Calculated properties

crystal & system & method & remark & Mo-H bond distance [angstrom] & min. Mo-Mo bond distance [angstrom] & Mo-Mo bond length (max) [angstrom] \\
\hline
adsorbate-free Mo (110) facet & surface Mo atom (bonded to H and 10 Mo; level with the adsorbate-free surface's top heavy atom; one of 2 alike) beside the adsorbed product of the step SiHMe3 → SiMe3* + H*, θ = 0.89 nm⁻² & r²SCAN+rVV10 & the product may have lower forms & 1.90 & 2.65 & 3.15 \\